Q: What does DFT (r2SCAN) give for Nb5WSn2 (P-4m2, #115)?
A: The volume is 18 Å³ per atom.

Task: estimate the DFT (r2SCAN) result for Si2CGe (P6_3mc, #186) (-2.25% isotropic strain within the (0001) plane).
Answer: volume 15 Å³ per atom

Q: What does PET-OMAD-S (machine-learned potential) give for MgCdO2 (Pmmn, #59)?
A: The volume is 11 Å³ per atom.

Task: estimate the SCAN result for Cs2AgGaCl6 (Fm-3m).
Answer: volume 27 Å³ per atom